Simulation summary

second intermediate in the aqueous cleavage of the Si-O bond of SiF3-OHf(OH)3 (a cluster model of a silicate of Hf) by acid hydrolysis with H3O⁺, 3 further explicit waters, etchant at 1 mol/L, associative path; at this point: adduct / ωB97M-V/SMD//B3LYP-D4 / Si-O Wiberg bond order (bond to the leaving group) 0.50 / intrinsic atomic orbital charge on the central Si 2.03 e / intrinsic atomic orbital charge on the leaving O -0.83 e
Si(CH₃)(OH)₂-OSiH₃ cluster (model of a low-k organosilicate) at the intermediate of aqueous Si-O bond cleavage by the HF₂⁻ anion, no further explicit waters, etchant at 1 mol/L, associative path; at this point: adduct / ωB97M-V/SMD//B3LYP-D4 / Si-O Wiberg bond order (bond to the leaving group) 0.66 / intrinsic atomic orbital charge on the central Si 1.82 e / intrinsic atomic orbital charge on the leaving O -1.03 e / Si-F Wiberg bond order (new bond) 0.44
the first transition state in the aqueous cleavage of the Si-O bond of SiF3-OSn(OH)3 (a cluster model of a silicate of Sn) by HF, 3 further explicit waters, etchant at 1 mol/L, associative path; at this point: Si-F forms and H transfer / ωB97M-V/SMD//B3LYP-D4 / Si-O Wiberg bond order (bond to the leaving group) 0.86 / intrinsic atomic orbital charge on the central Si 2.05 e / intrinsic atomic orbital charge on the leaving O -1.04 e / Si-F Wiberg bond order (forming bond) 0.19
sixth transition state in the aqueous cleavage of the Si-O bond of Si(NH2)2(OH)-OSiH3 (a cluster model of silicon oxynitride) by HF with H3PO4, 3 further explicit waters, etchant at 1 mol/L, its parts already together, associative path; at this point: Si-O breaks / ωB97M-V/SMD//B3LYP-D4 / Si-O Wiberg bond order (bond to the leaving group) 0.10 / intrinsic atomic orbital charge on the central Si 1.89 e / intrinsic atomic orbital charge on the leaving O -0.90 e
second transition state of water attack on the SiO₂ model cluster SiF₃-OSiH₃ in aqueous solution (Si–O cleavage pathway), 2 further explicit waters, in pure water, associative path; at this point: H transfer / ωB97M-V/SMD//B3LYP-D4 / Si-O Wiberg bond order (bond to the leaving group) 0.68 / intrinsic atomic orbital charge on the central Si 2.04 e / intrinsic atomic orbital charge on the leaving O -1.02 e
third transition state in the aqueous cleavage of the Si-O bond of Si(NH2)3-OSiH3 (a cluster model of silicon oxynitride) by HF with H3PO4, 3 further explicit waters, etchant at 1 mol/L, its parts already together, associative path; at this point: H transfer / ωB97M-V/SMD//B3LYP-D4 / Si-O Wiberg bond order (bond to the leaving group) 0.74 / intrinsic atomic orbital charge on the central Si 1.90 e / intrinsic atomic orbital charge on the leaving O -1.01 e
second transition state in the aqueous cleavage of the Si-O bond of Si(OH)2-O in the ring Si(OH)2O(SiH2O)3 (a cluster model of SiO2) by HF, 3 further explicit waters, etchant at 1 mol/L, associative path; at this point: H transfer / ωB97M-V/SMD//B3LYP-D4 / Si-O Wiberg bond order (bond to the leaving group) 0.65 / intrinsic atomic orbital charge on the leaving O -1.01 e
transition state 1 of the Si(OH)F₂-OSiH₃ + OH⁻ reaction in water (Si–O scission, cluster model of SiO₂), 6 further explicit waters, etchant at 1 mol/L, associative path; at this point: Si-O forms / ωB97M-V/SMD//B3LYP-D4 / Si-O Wiberg bond order (bond to the leaving group) 0.68 / intrinsic atomic orbital charge on the central Si 1.93 e / intrinsic atomic orbital charge on the leaving O -1.02 e / Si-O Wiberg bond order (forming bond) 0.26
first transition state in the aqueous cleavage of the Si-O bond of Si(C(CH3)3)(OH)2-OSiH3 (a cluster model of a low-k film or a silane's monolayer) by HF2⁻, 3 further explicit waters, etchant at 1 mol/L, associative path; at this point: Si-F forms / ωB97M-V/SMD//B3LYP-D4 / Si-O Wiberg bond order (bond to the leaving group) 0.64 / intrinsic atomic orbital charge on the central Si 1.76 e / intrinsic atomic orbital charge on the leaving O -1.02 e / Si-F Wiberg bond order (forming bond) 0.21
intermediate in the aqueous cleavage of the Si-O bond of Si-OH at a corner of the cube Si8O12, whose other corners bear H (a cluster model of SiO2) by F⁻, 3 further explicit waters, etchant at 1 mol/L, associative path; at this point: adduct / ωB97M-V/SMD//B3LYP-D4 / Si-O Wiberg bond order (bond to the leaving group) 0.69 / intrinsic atomic orbital charge on the central Si 1.91 e / intrinsic atomic orbital charge on the leaving O -0.88 e / Si-F Wiberg bond order (new bond) 0.46
TS2 (aqueous Si–O cleavage by OH⁻, Si(OSiH₃)(OH)₂-OSiH₃ cluster model of SiO₂), 4 further explicit waters, etchant at 1 mol/L, associative path; at this point: Si-O breaks / ωB97M-V/SMD//B3LYP-D4 / Si-O Wiberg bond order (bond to the leaving group) 0.24 / intrinsic atomic orbital charge on the central Si 1.87 e / intrinsic atomic orbital charge on the leaving O -1.04 e
third transition state in the aqueous cleavage of the Si-O bond of SiF3-OZr(OH)3 (a cluster model of a silicate of Zr) by acid hydrolysis with H3O⁺, 3 further explicit waters, etchant at 1 mol/L, associative path; at this point: Si-O breaks / ωB97M-V/SMD//B3LYP-D4 / Si-O Wiberg bond order (bond to the leaving group) 0.15 / intrinsic atomic orbital charge on the central Si 2.08 e / intrinsic atomic orbital charge on the leaving O -0.81 e
first transition state in the aqueous cleavage of the Si-O bond of Si(CH2CH2CF3)(CH3)2-OSiH3 (a cluster model of a silylated oxide or low-k film) by water, 3 further explicit waters, in pure water, associative path; at this point: Si-O forms / ωB97M-V/SMD//B3LYP-D4 / Si-O Wiberg bond order (bond to the leaving group) 0.49 / intrinsic atomic orbital charge on the central Si 1.53 e / intrinsic atomic orbital charge on the leaving O -1.01 e / Si-O Wiberg bond order (forming bond) 0.40
third transition state in the aqueous cleavage of the Si-O bond of Si(OH)2-O in the ring Si(OH)2O(SiH2O)3 (a cluster model of SiO2) by two HF, 3 further explicit waters, etchant at 1 mol/L, its parts already together, associative path; at this point: Si-O breaks and 4 H transfers / ωB97M-V/SMD//B3LYP-D4 / Si-O Wiberg bond order (bond to the leaving group) 0.43 / intrinsic atomic orbital charge on the central Si 1.91 e / intrinsic atomic orbital charge on the leaving O -0.94 e
the third transition state in the aqueous cleavage of the Si-O bond of SiF3-OSiH3 (a cluster model of SiO2) by H3PO4, 6 further explicit waters, etchant at 1 mol/L, associative path; at this point: 3 H transfers / ωB97M-V/SMD//B3LYP-D4 / Si-O Wiberg bond order (bond to the leaving group) 0.45 / intrinsic atomic orbital charge on the central Si 1.93 e / intrinsic atomic orbital charge on the leaving O -0.90 e